First-principles data

Task: estimate the PBE result for B₄Ge₃O₈Te₄ [I-4].
Answer: magnetic moment 0.00 μB per atom

Task: estimate the PBE result for N₂RbTa [R-3m].
Answer: magnetic moment 0.00 μB per atom

Task: estimate the r2SCAN result for Pd6SnBi2 [I4mm].
Answer: magnetic moment 0.00 μB per atom

Task: estimate the r2SCAN+rVV10 result for CrHO₂Sr [P4₂/mmc].
Answer: magnetic moment 0.00 μB per atom

Task: estimate the r2SCAN result for AsCa₃Tl [Cmcm].
Answer: magnetic moment 0.00 μB per atom

Q: What does r2SCAN give for Co₈Ge [R-3]?
A: The magnetic moment is 1.65 μB per atom.

Task: estimate the r2SCAN result for O₇Si₂Ti₂ [C2/m].
Answer: magnetic moment 0.00 μB per atom

Q: What does HSE06 give for LiNiO₂ [C2/c]?
A: The magnetic moment is 0.25 μB per atom.

Task: estimate the r2SCAN result for MgH2 [Pa-3].
Answer: magnetic moment 0.00 μB per atom

Q: What does r2SCAN give for Ir₃PtS₆ [Pc]?
A: The magnetic moment is 0.00 μB per atom.

Q: What does PBE give for DyRhIn [P-62m] (remark: 4f moments left out)?
A: The magnetic moment is 0.00 μB per atom.

Task: estimate the HSEsol result for BiHf₂O₆Rb [P4mm].
Answer: magnetic moment 0.00 μB per atom

Q: What does PBE give for AgO₃P [R32]?
A: The magnetic moment is 0.00 μB per atom.

Q: What does r2SCAN+U give for Cr2Si5O12 [C222]?
A: The magnetic moment is 0.00 μB per atom.

Q: What does r2SCAN+rVV10 give for WTe2 [R3m]?
A: The magnetic moment is 0.00 μB per atom.

Task: estimate the r2SCAN+rVV10 result for SbScTe [P4/nmm].
Answer: magnetic moment 0.00 μB per atom